DFT results

- SiC3 [#115], biaxially strained by +4.5% in the (001) plane, cell otherwise fixed: GW (G₀W₀@PBE) calculated smallest direct gap 2.648 eV
- InGa2PAs2 [P3m1]: HSE calculated smallest direct gap 0.625 eV
- ordered CaZr0.5Ti0.5O3 [#123]: r2SCAN+rVV10 calculated smallest direct gap 2.394 eV
- Hg3S2Se [#5]: PBE+D4 calculated smallest direct gap 0.892 eV
- SnZrTiS6, 2D slab: PBE+rVV10L calculated smallest direct gap 0.888 eV
- ordered Mg0.5Zn0.5S [#8]: MS2 calculated smallest direct gap 3.332 eV
- AlB2N3 [#44]: mBJ calculated smallest direct gap 4.736 eV
- TiGeSiO6 [#3], ε = -3.6% along [001], all other strain components zero: r²SCAN calculated smallest direct gap 4.921 eV